Calculated properties

r2SCAN meta-GGA predicts that a Si dangling bond (backed by three Si) near the interface of HfSiO4 on Si(001) (0.6 Å into the Si from interface 1, the upper (001) face of Si against HfSiO4, total charge +1, reaction: Si-H + H in a bond of the channel → bare Si + H2) (remark: one path at one site in one model; the H2 is bound to the site; the same calculation in HSE06 missed its lab check) has an ETS − [E(DB⁰) + E(H2, gas) + E(h⁺ at Si VBM)] of 0.60 eV and an EFS relative to isolated DB⁰ + H2(g) + h⁺ at the Si VBM of 0.15 eV.